Computed values

rev-vdW-DF2 on r2SCAN+rVV10 geometries gives the reaction Si-N + CH3OH → Si-OCH3 + H-N of one molecule with one Si-N bond in hydrogenated amorphous silicon nitride (a-SiN:H, 20 at.% H, Si₄₄N₆₂H₂₆ supercell) (for one 1.76 Å Si–N linkage taken as typical, its attacked Si having 4 bonds to N and its outgoing N having 1 to H and 2 to Si, at 103° and 121° to the linkage) (remark: not checked against measurements; the glass is a bond-switching model; other bonds change too) an energy of the molecule beside the bond before it reacts (relative to the free gas and the empty glass) of 1.02 eV. PBE0-D3(BJ)//ωB97X-D3(BJ) gives the process CrF₅(g) + e⁻ → CrF₄(g) + F⁺(g) + 2e⁻ (remark: not checked against measurements) a thermochemical threshold energy at 0 K of 18.57 eV. transition-state theory on optB88-vdW//r2SCAN+rVV10 predicts that benzenethiol adsorbed on Cu (111), bare (cell footprint 0.88 nm²) (remark: not checked against measurements) has a Arrhenius activation energy of molecular desorption (250 °C) of 0.87 eV, a log10 of the rate constant of molecular desorption in s⁻¹ (150 °C) of 6.7, a log10 of the rate constant of molecular desorption in s⁻¹ (250 °C) of 8.7, a log10 of the rate constant of molecular desorption in s⁻¹ (350 °C) of 10.1 and a log10 of the rate constant of molecular desorption in s⁻¹ (450 °C) of 11.0. LAK on r2SCAN geometries predicts that an O atom (bonded to 3 In; 3.36 Å from the defect) at an O vacancy holding one H (charge +1; as H on metal; the missing O was bonded to 3 In; nearest metals In at 2.2 Å, In at 2.2 Å, In at 2.3 Å, In at 3.8 Å and In at 3.8 Å) in amorphous In2O3 (remark: such values missed their lab check; a learned potential made the glass) has a quadrupole coupling C_Q of ¹⁷O of 4.69 MHz. rev-vdW-DF2//r2SCAN+rVV10 predicts that the etch step *MoI2 + *I → MoI3(g) (the Mo is an adatom, and takes I from the terrace) on I-covered Mo(110) (0.9 I atoms per nm² on the terrace) (simulation cell with a 1.12 nm² cross-section parallel to the surface) (remark: not checked against measurements) has a reaction energy (to the adsorbed products, before desorption) of 0.31 eV. PBEsol + Kubo-Greenwood predicts that randomly placed Cu atoms on Al sites in CuAl2 in I4/mcm (6.2 per 100 lattice sites, or 9% of the Al sites, atoms at rest, averaged over directions) (remark: not checked against measurements) has a residual resistivity of 10.7 μΩ cm and a residual resistivity per defect concentration of 1.7 μΩ cm per % of sites. ωB97M-V//r2SCAN+rVV10 predicts that the reaction O-H* + Si(nPr)Cl3 → O-Si(nPr)Cl2* + HCl (first ligand exchange) on hydroxylated m-HfO₂(1̄11) (2.3 terminal OH nm⁻², 2.3 bridging OH nm⁻²) (cell cross-section 1.31 nm² parallel to the surface) (remark: not checked against measurements) has a reaction energy (from the separated reactants to the separated products) of -1.13 eV, a reaction energy (from the separated reactants to the separated products, at the best site found) of -1.23 eV, a reaction energy (from the separated reactants to the adsorbed products, before desorption) of -1.75 eV and a desorption energy of the gaseous product of 0.62 eV. PBE0-D3(BJ)//ωB97X-D3(BJ) predicts that the gas-phase dissociative electron attachment e⁻ + YF3 → YF2⁻ + F (remark: not checked against measurements) has a thermochemical threshold energy at 0 K of 5.42 eV. rev-vdW-DF2//r2SCAN+rVV10 predicts that bis(ethylcyclopentadienyl)ruthenium adsorbed on a full inhibitor layer of (dimethylamino)trimethylsilane (bound by SiMe3(NMe2) → SiC5H14N* + ½ H2; 1.9 per nm²), less one molecule per cell, on Ru (0001), bare (cell footprint 1.57 nm²) (remark: not checked against measurements) has a molecular adsorption energy (negative if bound) of -0.58 eV. DFT-r2SCAN gives an O atom (bonded to 3 In; to 3 In and 1 Ga without the defect; 2.53 Å from the defect) at an O vacancy (charge +2; the missing O was bonded to 2 In and 2 Zn; nearest metals Zn at 2.1 Å, In at 2.3 Å, In at 2.4 Å, Zn at 2.6 Å and Ga at 3.2 Å) in amorphous InGaZnO₄ (remark: such values missed their lab check; a learned potential made the glass) a quadrupole coupling C_Q of ¹⁷O of 4.16 MHz and a field-gradient asymmetry η of 0.67. r2SCAN-D4//ωB97X-D3(BJ) predicts that the gas-phase dissociative electron attachment e⁻ + CoCl2(PMe3) → CoCl(PMe3)⁻ + Cl (remark: not checked against measurements; a ground state's spin is unsure) has a thermochemical threshold energy at 0 K of 2.82 eV. transition-state theory on HSE06-D3(BJ)//r2SCAN+rVV10 gives the reaction H* + H* → H2(g) (recombinative desorption) at the two atoms of one dimer (Ge-H and Ge-H) on Si₀.₅Ge₀.₅(001) 2×1, H-covered, strained to Si, −2.0% (cell cross-section 2.36 nm² parallel to the surface) (remark: r2SCAN+rVV10 missed its lab check on barriers; a higher saddle may lie on the way; one random arrangement of the alloy; other bonds change too; the surface rearranged as it relaxed) a log10 of the rate constant of crossing the barrier in s⁻¹ (400 °C) of -2.7, a log10 of the rate constant of crossing the barrier in s⁻¹ (600 °C) of 1.1, a log10 of the rate constant of crossing the barrier in s⁻¹ (800 °C) of 3.5 and a log10 of the rate constant of crossing the barrier in s⁻¹ (1000 °C) of 5.1. r2SCAN+rVV10 predicts that tetrakis(dimethylamido)titanium adsorbed on a full inhibitor layer of bis(dimethylamino)dimethylsilane (bound by SiMe2(NMe2)2 + H* → SiC4H12N* + C2H7N; 2.0 per nm²) on OH-terminated amorphous TiO₂ (4.1 OH nm⁻²) (cell footprint 1.46 nm²) (remark: one patch of a glass that a learned potential made) has a shortest distance from the molecule's H to the surface's O of 2.34 Å, a height of the precursor's Ti above the undisturbed layer's top heavy atom of 0.9 Å and a net Bader charge of the adsorbed molecule of 0.02 e. rev-vdW-DF2//r2SCAN+rVV10 predicts that the reaction Si-O-H* + HfCl4 → Si-O-HfCl3* + HCl (next cycle's ligand exchange; following O-H* + SiCl4 → O-SiCl3* + HCl and then O-SiCl3* + H2O → O-SiCl2(OH)* + HCl and then O-SiCl2(OH)* + H2O → O-SiCl(OH)2* + HCl and then O-SiCl(OH)2* + H2O → O-Si(OH)3* + HCl; the grafted Si is bonded to one O of the surface) on α-cristobalite SiO2(101) with 4.9 single silanols per nm² (1.63 nm² cell) (remark: not checked against measurements) has an adsorption energy before reaction (negative if bound) of -1.22 eV, a reaction energy (from the separated reactants to the separated products) of -0.44 eV, a reaction energy (from the separated reactants to the adsorbed products, before desorption) of -0.71 eV and a desorption energy of the gaseous product of 0.26 eV. DFT-r2SCAN gives oxygen vacancy in amorphous In–Zn–O (In:Zn = 1:2) (realization no. 3 of the 156-atom cell) (remark: a learned potential made the glass; not checked against measurements; the RPA puts such levels lower in energy) a transition level below conduction band (+2/0, between each charge's most stable site) of -0.54 eV. DFT (LDA) gives the Ruddlesden-Popper form of Ba₃Zr₂O₇ ((001) film at -2% biaxial strain, space group Ccce, the ideal Ruddlesden-Popper cell's axes a ≤ b) (remark: the same calculation in r2SCAN+rVV10 missed its lab check; r2SCAN+rVV10 missed a lab check of how strain shifts anatase's soft mode) a soft-mode frequency along a of 120 cm-1, a soft-mode frequency along b of 120 cm-1, a soft-mode frequency along c of 156 cm-1, a soft-mode share of the ionic permittivity along a of 0.13, a soft-mode share of the ionic permittivity along b of 0.13 and a soft-mode share of the ionic permittivity along c of 0.26.